## RhCl adsorbed on Rh(211) precovered with 3.7 P per nm², 1.07 nm² cell
rev-vdW-DF2 results
minimum adsorbate–surface Rh–P distance: 2.49 Å
shortest bond from adsorbate Rh to surface Rh: 2.61 Å
minimum adsorbate–surface Cl–Rh distance: 2.47 Å
r(Rh–Cl) within the adsorbate: 2.51 Å